Calculated properties

Within DD-RSH-CAM, an As-site vacancy in AlIn2As3 (I-4m2) (Wyckoff position 2c at (0, 0.5, 0.25)) (remark: further charges may be stable) is found to have a (+1/−1) defect level above the top of the valence band of 0.75 eV and a (+1/−1) defect level below the bottom of the conduction band of 0.50 eV.
Within HSE06 hybrid DFT, a pair made of a F dopant on an O site and an Al-site vacancy in rhombohedral AlLaO3 (remark: the host may rearrange around F_O–v_Al(+2); the host may rearrange around F_O–v_Al(+1); a level of F_O–v_Al may be missing) is found to have a (+2/+1) defect level above the top of the valence band of 0.55 eV and a (+2/+1) defect level below the bottom of the conduction band of 4.92 eV.
An O dopant on a F site in HfLi2F6 (P-31m) was studied in r2SCAN with HSE06 band edges, where its (+2/+1) defect level above the top of the valence band equals 1.23 eV.
Within DD-RSH-CAM, an As-site vacancy in Be2GeSiAs4 (I-4) is found to have a (+1/0) defect level above the top of the valence band of 0.36 eV, a (+1/0) defect level below the bottom of the conduction band of 0.92 eV, a (0/−1) defect level above the top of the valence band of 0.92 eV and a (0/−1) defect level below the bottom of the conduction band of 0.37 eV.
Within r2SCAN with HSE06 band edges, a Nb dopant on a Hf site in Hf2CN4 (P-3m1) is found to have a (+1/0) defect level above the top of the valence band of 2.86 eV, a (+1/0) defect level below the bottom of the conduction band of 0.68 eV, a (0/−1) defect level above the top of the valence band of 3.07 eV, a (0/−1) defect level below the bottom of the conduction band of 0.47 eV, a (−1/−3) defect level above the top of the valence band of 3.46 eV and a (−1/−3) defect level below the bottom of the conduction band of 0.08 eV.
A Sb-site vacancy in ScCa2SbO6 (P21/c) was studied in DD-RSH-CAM (remark: further charges may be stable), where its (−1/−5) defect level above the top of the valence band equals 3.62 eV and its (−1/−5) defect level below the bottom of the conduction band equals 3.87 eV.
Within r2SCAN with HSE06 band edges, La on Si's site in zinc-blende GeSi (F-43m) (remark: further charges may be stable) is found to have a (+1/0) defect level above the top of the valence band of 0.41 eV, a (+1/0) defect level below the bottom of the conduction band of 0.69 eV, a (0/−1) defect level above the top of the valence band of 0.53 eV and a (0/−1) defect level below the bottom of the conduction band of 0.57 eV.
A Ni dopant on a Si site in glassy La18.18Si18.18O63.64 (average over sites) was studied in HSE06 hybrid DFT (remark: this method failed its lab check; a learned potential made the glass), where its (−1/−2) defect level above the top of the valence band equals 2.27 eV, its (−1/−2) defect level below the bottom of the conduction band equals 3.56 eV, its (−2/−3) defect level above the top of the valence band equals 4.49 eV and its (−2/−3) defect level below the bottom of the conduction band equals 1.35 eV.
A Se-site vacancy in RhSbSe (P213) was studied in DD-RSH-CAM, where its (+2/+1) defect level above the top of the valence band equals 0.16 eV, its (+2/+1) defect level below the bottom of the conduction band equals 0.85 eV, its (+1/0) defect level above the top of the valence band equals 0.24 eV and its (+1/0) defect level below the bottom of the conduction band equals 0.77 eV.
A Mg interstitial in ZnMg4O5 (C2/m) was studied in DD-RSH-CAM (remark: further charges may be stable), where its (+2/+1) defect level above the top of the valence band equals 5.13 eV, its (+2/+1) defect level below the bottom of the conduction band equals 2.17 eV, its (+1/0) defect level above the top of the valence band equals 5.81 eV and its (+1/0) defect level below the bottom of the conduction band equals 1.49 eV.
A Mn dopant on a Cu site in CuLaSe2 (P21/c) was studied in HSE06 hybrid DFT (remark: further charges may be stable), where its (+1/0) defect level above the top of the valence band equals 1.53 eV and its (+1/0) defect level below the bottom of the conduction band equals 0.19 eV.
Within r2SCAN meta-GGA, a pair made of an O-site vacancy and an O-site vacancy in beta-Ga2O3 is found to have a (+2/0) defect level above the top of the valence band of 2.01 eV.
Within r2SCAN with HSE06 band edges, an O dopant on a F site in ZnSrF4 (I41/a) is found to have a (+2/+1) defect level above the top of the valence band of 1.23 eV.
A vanadium dopant on a Li site in BeLiP (P4/nmm) was studied in DD-RSH-CAM, where its (+1/0) defect level above the top of the valence band equals 1.45 eV and its (+1/0) defect level below the bottom of the conduction band equals 0.48 eV.
Within HSE06 hybrid DFT, a K dopant on a Zn site in GaInZnO4 (R3m) is found to have a (0/−1) defect level above the top of the valence band of 0.71 eV and a (0/−1) defect level below the bottom of the conduction band of 2.32 eV.
V on Cu's site in Cu2CdSiSe3S (Cm) was studied in HSE06 hybrid DFT, where its (+1/0) defect level above the top of the valence band equals 1.65 eV and its (+1/0) defect level below the bottom of the conduction band equals 0.02 eV.
Within r2SCAN with HSE06 band edges, Mg on Sm's site in Sr2SmSbO6 (P21/c) (remark: 4f levels left out) is found to have a (0/−1) defect level above the top of the valence band of 1.12 eV and a (0/−1) defect level below the bottom of the conduction band of 4.51 eV.
A Ga interstitial in luzonite-type AlGa3As4 was studied in r2SCAN with HSE06 band edges (remark: further charges may be stable), where its (+3/+1) defect level above the top of the valence band equals 0.25 eV and its (+3/+1) defect level below the bottom of the conduction band equals 1.41 eV.
An In-site vacancy in InZnGeAs3 (Cm) was studied in HSE06 hybrid DFT (remark: further charges may be stable), where its (+1/−1) defect level above the top of the valence band equals 0.26 eV and its (+1/−1) defect level below the bottom of the conduction band equals 0.05 eV.
Interstitial Be in MgBe2Te3 (Cc) was studied in r2SCAN+rVV10 with HSE06 band edges, where its (−1/−2) defect level above the top of the valence band equals 2.42 eV and its (−1/−2) defect level below the bottom of the conduction band equals 0.33 eV.
Within r2SCAN meta-GGA, a pair made of an Al dopant on a Si site and a C dopant on an O site in quartz (SiO2) (P3221) (remark: Al_Si–C_O(0) is lower with its parts further apart) is found to have a (+1/0) defect level above the top of the valence band of 2.71 eV.
Within HSE06 hybrid DFT, a Cl dopant on an O site in AuSeO3 (P-1) (atomic position 2i: 0.39, 0.06, 0.82) is found to have a (0/−1) defect level above the top of the valence band of 1.90 eV and a (0/−1) defect level below the bottom of the conduction band of 0.38 eV.
Within HSE06 hybrid DFT, a Ni dopant on a Hf site in glassy Hf16.67Si16.67O66.67 (average over sites) (remark: this method failed its lab check; a learned potential made the glass) is found to have a (−1/−2) defect level above the top of the valence band of 2.01 eV, a (−1/−2) defect level below the bottom of the conduction band of 3.93 eV, a (−2/−3) defect level above the top of the valence band of 5.23 eV and a (−2/−3) defect level below the bottom of the conduction band of 0.71 eV.
Within HSE06 hybrid DFT, a N dopant on a S site in stannite SnZnCu2S4 is found to have a (0/−1) defect level above the top of the valence band of 0.51 eV and a (0/−1) defect level below the bottom of the conduction band of 0.65 eV.
A pair made of As at a substitutional site and As at a substitutional site in C (Fd-3m) was studied in r2SCAN meta-GGA (remark: As_C–As_C(0) is lower with its parts further apart), where its (+1/0) defect level above the top of the valence band equals 3.38 eV.
Within r2SCAN with HSE06 band edges, interstitial O in BaTi5O11 (P21/c) (remark: further charges may be stable) is found to have a (+3/+2) defect level above the top of the valence band of 1.37 eV, a (+3/+2) defect level below the bottom of the conduction band of 2.92 eV, a (+2/0) defect level above the top of the valence band of 1.38 eV and a (+2/0) defect level below the bottom of the conduction band of 2.91 eV.
Sr on the Hf site in Sr7HfB6O18 (R-3) was studied in r2SCAN with HSE06 band edges (remark: further charges may be stable), where its (−1/−2) defect level above the top of the valence band equals 2.08 eV and its (−1/−2) defect level below the bottom of the conduction band equals 4.04 eV.
Within HSE06 hybrid DFT, Sn on the As site in chalcopyrite SnBeAs2 (I-42d) is found to have a (+1/0) defect level above the top of the valence band of 0.06 eV, a (+1/0) defect level below the bottom of the conduction band of 1.27 eV, a (0/−1) defect level above the top of the valence band of 0.48 eV and a (0/−1) defect level below the bottom of the conduction band of 0.86 eV.
N on Sb's site in TmPtSb (F-43m) was studied in HSE06 hybrid DFT (remark: 4f levels left out), where its (−1/−2) defect level above the top of the valence band equals 0.45 eV and its (−1/−2) defect level below the bottom of the conduction band equals 0.17 eV.
A vanadium dopant on a Si site in Ba3SiO5 (I4/mcm) was studied in r2SCAN with HSE06 band edges, where its (+1/0) defect level above the top of the valence band equals 2.95 eV, its (+1/0) defect level below the bottom of the conduction band equals 2.06 eV, its (0/−1) defect level above the top of the valence band equals 3.73 eV, its (0/−1) defect level below the bottom of the conduction band equals 1.28 eV, its (−1/−2) defect level above the top of the valence band equals 4.58 eV and its (−1/−2) defect level below the bottom of the conduction band equals 0.44 eV.
A Ba interstitial in BaLiAs (P-6m2) was studied in r2SCAN+rVV10 with HSE06 band edges (remark: further charges may be stable), where its (+2/+1) defect level above the top of the valence band equals 0.73 eV, its (+2/+1) defect level below the bottom of the conduction band equals 0.50 eV, its (+1/0) defect level above the top of the valence band equals 1.02 eV and its (+1/0) defect level below the bottom of the conduction band equals 0.20 eV.
Ba vacancy in Ba2Mg3F10 (C2/m) (site 4i at 0.11 0 0.72) was studied in HSE06 hybrid DFT (remark: further charges may be stable), where its (0/−2) defect level above the top of the valence band equals 1.19 eV and its (0/−2) defect level below the bottom of the conduction band equals 8.29 eV.